| formula | system | functional | remark | result |
|---|---|---|---|---|
| amorphous SiO2 film surface with an areal OH density of 4.1/nm² | reaction imidazole → N2C3H3* + H* (by N-H scission, opening one of the surface's Si-O bonds), surface cell area 1.45 nm² | r2SCAN+rVV10 | this method missed its lab check on barriers; one patch of a glass that a learned potential made; the slab has a lower form | activation barrier (from the adsorbed state) 2.27 eV; transition-state energy (relative to the separated reactants) 0.98 eV |
| Si(100)-(2×1), with one H on each dimer atom | etch step Cl2(g) → Cl (on a further Si and a further Si) + Cl (on a further Si), with the surface's Si-Si parted (the first reaction of Cl2 near the Si-Si back bond of (*Si)SiCl3; once the site has reacted with 2 HCl), 1.18 nm² cell | RPBE//r2SCAN+rVV10 | r2SCAN+rVV10 missed its lab check on barriers; a lower path may exist; another bond may react more easily | activation barrier (from the adsorbed state) 0.75 eV; transition-state energy (relative to the separated reactants) 0.94 eV; reverse barrier 0.60 eV; overall barrier (largest rise from any state to a later one) 0.94 eV |